At the GGA-PBEsol level, S randomly substituted for N in Ta2N (ditantalum nitride) (P-3m1) (3.0 defects per 100 lattice sites, i.e. 9% of the N sublattice) shows a minimum S–S nearest-neighbor distance of 2.80 angstrom, a minimum interatomic distance r_min for S-N pairs of 3.05 angstrom, a minimum interatomic distance r_min for S-Ta pairs of 2.31 angstrom, a minimum N–N nearest-neighbor distance of 3.02 angstrom, a minimum interatomic distance r_min for N-Ta pairs of 2.11 angstrom and a minimum Ta–Ta nearest-neighbor distance of 2.65 angstrom.